First-principles data

wurtzite AlN [P63mc], Ru on Al's site, charge 0, spin 1/2, about C1 symmetry
functional: r2SCAN on HSE06 geometries
total spin population on the Al atoms: 0.07 electrons
total spin population on the N atoms: 0.26 electrons
total spin population on the Ru atoms: 0.67 electrons